First-principles data

crystal; system; theory; remark; result
an O vacancy with added F near the interface of amorphous Al2O3 on amorphous InGaZn4O7; 1.0 Å into the amorphous InGaZn4O7 from interface 1; DFT-HSE06; one site in one model; "spin-only total magnetic moment of the supercell, charge state +1 0.00 Bohr magnetons; closest-neighbor bond length of the F atom, to Al, charge state +1 1.731 angstrom; IAO atomic charge of F for the defect in charge state +1 -0.60 e"
an N vacancy near the interface of Al2O3 on GaN(0001); 4.1 Å into the GaN from interface 1, the Ga face, (0001), of GaN against Al2O3, at a site bonded to 4 Ga; DFT-HSE06; one site in one model; "spin-only total magnetic moment of the supercell, charge state +2 1 Bohr magnetons; shortest Ga–Ga internuclear distance across the vacancy with defect charge q = +2 3.53 angstrom; maximum on-site spin moment from Hirshfeld partitioning, on Ga, charge state +2 0.16 Bohr magnetons"
N dangling bond (backed by two Si) near the interface of nitrided SiO2 on Si0.75Ge0.25(110) strained to Si; 0.2 Å into the Si0.75Ge0.25 from interface 2; DFT-HSE06; "one site in one model; the defect moves or rebonds away from this site"; "spin-only total magnetic moment of the supercell, charge state +1 0.00 Bohr magnetons; closest-neighbor bond length of the N atom, to Si, charge state +1 1.689 angstrom; IAO atomic charge of N for the defect in charge state +1 -1.06 e"
V_O with added N near the a-Al2O3/a-InGaZnO4 interface; 1.2 Å into the amorphous Al2O3 from interface 1; DFT-HSE06; one site in one model; "spin-only total magnetic moment of the supercell, charge state 0 1 Bohr magnetons; closest-neighbor bond length of the N atom, to Al, charge state 0 1.858 angstrom; IAO atomic charge of N for the defect in charge state 0 -0.69 e; maximum on-site spin moment from Hirshfeld partitioning, on N, charge state 0 0.79 Bohr magnetons"
a Si dangling bond (backed by two Si and one O) with added F near the interface of SiO2 on Si(001) (model 3); 0.8 Å into the Si from interface 2; DFT-HSE06; one site in one model; "spin-only total magnetic moment of the supercell, charge state 0 0.00 Bohr magnetons; closest-neighbor bond length of the F atom, to Si, charge state 0 1.595 angstrom; IAO atomic charge of F for the defect in charge state 0 -0.54 e"
V_O defect in the interface region of SiO2 on GaN(1-100); 0.7 Å into the amorphous SiO2 from interface 2, at a site bonded to 1 Ga + 1 Si; DFT-HSE06; one site in one model; "spin-only total magnetic moment of the supercell, charge state 0 0.00 Bohr magnetons; closest Si···Ga approach across the vacancy at charge state 0 2.44 angstrom"
Te substitutional at the Ga site of freestanding single-layer GaTe; -; DFT-HSE06; such sites, shapes and spins missed their lab check; "total magnetic moment (spin only) in charge state +1 0.0 Bohr magnetons; total magnetic moment (spin only) in charge state 0 1 Bohr magnetons; total magnetic moment (spin only) in charge state -1 0.0 Bohr magnetons; total magnetic moment (spin only) in charge state -2 1 Bohr magnetons"
Si dangling bond back-bonded to two Si and one O near the interface of the ZrO2/SiO2/Si(001) stack; 0.6 Å into the Si from interface 1, the upper (001) face of Si against SiO2; DFT-HSE06; one site in one model; "spin-only total magnetic moment of the supercell, charge state 0 1 Bohr magnetons; closest-neighbor bond length of the Si atom, to O, charge state 0 1.659 angstrom; IAO atomic charge of Si for the defect in charge state 0 0.52 e; maximum on-site spin moment from Hirshfeld partitioning, on Si, charge state 0 0.55 Bohr magnetons"
cross-layer V_Se–F_Se complex in freestanding single-layer 2H-WSe2; -; DFT-HSE06; such sites, shapes and spins missed their lab check; "total magnetic moment (spin only) in charge state +1 0.0 Bohr magnetons; nearest-neighbor F–W distance in charge state +1 2.18 angstrom; Bader partial charge on the F atom, cell charge +1 -0.73 e; total magnetic moment (spin only) in charge state 0 1 Bohr magnetons; nearest-neighbor F–W distance in charge state 0 2.17 angstrom; Bader partial charge on the F atom, cell charge 0 -0.74 e"
three-coordinated Ge defect (2 × Ge, 1 × O neighbors) near the interface of Ge(001) with Al2O3; 0.8 Å into the Ge from interface 1, the upper (001) face of Ge against Al2O3; DFT-HSE06; one site in one model; "spin-only total magnetic moment of the supercell, charge state -1 0.00 Bohr magnetons; closest-neighbor bond length of the Ge atom, to O, charge state -1 2.01 angstrom; IAO atomic charge of Ge for the defect in charge state -1 0.19 e"
V_O with added N near the a-Al2O3/a-In3GaZn2O8 interface; 0.4 Å into the amorphous Al2O3 from interface 2; DFT-HSE06; one site in one model; "spin-only total magnetic moment of the supercell, charge state 0 1 Bohr magnetons; closest-neighbor bond length of the N atom, to Al, charge state 0 1.841 angstrom; IAO atomic charge of N for the defect in charge state 0 -0.73 e; maximum on-site spin moment from Hirshfeld partitioning, on N, charge state 0 0.75 Bohr magnetons"
substitutional defect Si_S in an unsupported 2H-MoS2 sheet one monolayer thick; -; DFT-HSE06; such sites, shapes and spins missed their lab check; "total magnetic moment (spin only) in charge state 0 0.0 Bohr magnetons; nearest-neighbor Si–Mo distance in charge state 0 2.35 angstrom; Bader partial charge on the Si atom, cell charge 0 0.49 e; total magnetic moment (spin only) in charge state -1 1 Bohr magnetons; nearest-neighbor Si–Mo distance in charge state -1 2.45 angstrom; Bader partial charge on the Si atom, cell charge -1 0.26 e"
V_O with 2 added H near the a-Al2O3/a-InGa3Zn2O8 interface; 0.8 Å into the amorphous InGa3Zn2O8 from interface 2; DFT-HSE06; "one site in one model; the passivant doesn't stay bonded at the defect"; spin-only total magnetic moment of the supercell, charge state +4 0.00 Bohr magnetons
one Si atom on ML h-BN (freestanding, no defects); where it lands; rev-vdW-DF2 on r2SCAN+rVV10 geometries; -; total m_spin 2 Bohr magnetons
single NO molecule on a free-standing nanoporous h-BN monolayer (one N and its three nearest neighbours removed, 6 pore-edge atoms substituted by O); in its physisorption well on the way out; RPBE-D3(0) on r2SCAN+rVV10 geometries; -; total m_spin 1 Bohr magnetons
freestanding 1T-ZrSe2 monolayer with one Ti adatom; -; DFT-HSE06; such sites, shapes and spins missed their lab check; "total magnetic moment (spin only) in charge state +2 2 Bohr magnetons; nearest-neighbor Ti–Se distance in charge state +2 2.48 angstrom; h_Ti above the outer atomic plane (q = +2) 1.09 angstrom; Bader partial charge on the Ti atom, cell charge +2 1.39 e; total magnetic moment (spin only) in charge state +1 3 Bohr magnetons; nearest-neighbor Ti–Se distance in charge state +1 2.46 angstrom"
missing oxygen atom near the interface of o-Hf0.5Zr0.5O2(100) on a-SiO2; 0.3 Å into the orthorhombic Hf0.5Zr0.5O2 from interface 2, at a site bonded to 1 Hf + 1 Si + 1 Zr; DFT-HSE06; "one site in one model; the defect moves or rebonds away from this site"; "spin-only total magnetic moment of the supercell, charge state +2 0.00 Bohr magnetons; closest Si···Hf approach across the vacancy at charge state +2 2.99 angstrom"
interstitial H inside the layer of free-standing monolayer InSe; -; DFT-HSE06; such sites, shapes and spins missed their lab check; "total magnetic moment (spin only) in charge state -1 0.0 Bohr magnetons; nearest-neighbor H–In distance in charge state -1 2.19 angstrom; Bader partial charge on the H atom, cell charge -1 -0.55 e"
interstitial H near the interface of nitrided SiO2 on 4H-SiC(11-20); 1.5 Å into the 4H-SiC from interface 2, bonded to 1 N at charge +1, bonded to 2 Si at charge -1; DFT-HSE06; one site in one model; "spin-only total magnetic moment of the supercell, charge state +1 0.00 Bohr magnetons; closest-neighbor bond length of the H atom, to N, charge state +1 1.035 angstrom; IAO atomic charge of H for the defect in charge state +1 0.31 e"
Ta on Zr's site beside an adatom of H in free-standing monolayer 1T-ZrS2; -; DFT-HSE06; such sites, shapes and spins missed their lab check; "total magnetic moment (spin only) in charge state 0 0.0 Bohr magnetons; nearest-neighbor Ta–H distance in charge state 0 1.71 angstrom; Bader partial charge on the Ta atom, cell charge 0 2.16 e; nearest-neighbor H–Ta distance in charge state 0 1.71 angstrom; Bader partial charge on the H atom, cell charge 0 -0.23 e; total magnetic moment (spin only) in charge state -1 1 Bohr magnetons"
an extra Al atom in hydrogenated amorphous silicon carbide (SiC:H) with 42% H; charge 0, mean over cells; DFT-r2SCAN; the glass is a bond-switching model; "total spin moment at the initial state (IS) of the hop 1 Bohr magnetons; dNN(Al) in the initial state of migration 1.83 angstrom; strain energy of the glass in the initial state of migration 5.24 eV"
an N dangling bond (backed by two Ga and one Al) near the interface of Si3N4 on the polar faces of Al0.25Ga0.75N; 1.0 Å into the Al0.25Ga0.75N from interface 2, the N face, (000-1), of Al0.25Ga0.75N against Si3N4; DFT-HSE06; "one site in one model; the defect moves or rebonds away from this site"; "spin-only total magnetic moment of the supercell, charge state -1 0.00 Bohr magnetons; closest-neighbor bond length of the N atom, to Si, charge state -1 1.866 angstrom; IAO atomic charge of N for the defect in charge state -1 -0.94 e"
V_O with added N near the a-Al2O3/a-SiO2 interface; 1.2 Å into the amorphous Al2O3 from interface 1; DFT-HSE06; one site in one model; "spin-only total magnetic moment of the supercell, charge state -1 0.00 Bohr magnetons; closest-neighbor bond length of the N atom, to Al, charge state -1 1.815 angstrom; IAO atomic charge of N for the defect in charge state -1 -1.17 e"
H_i near the pseudomorphic Si0.75Ge0.25/Si(001) interface; 4.1 Å into the Si from interface 1, bonded to 2 Si at charge +1, bonded to 1 Si at charge -1; DFT-HSE06; one site in one model; "spin-only total magnetic moment of the supercell, charge state 0 1 Bohr magnetons; closest-neighbor bond length of the H atom, to Si, charge state 0 1.627 angstrom; IAO atomic charge of H for the defect in charge state 0 -0.11 e; maximum on-site spin moment from Hirshfeld partitioning, on Si, charge state 0 0.17 Bohr magnetons"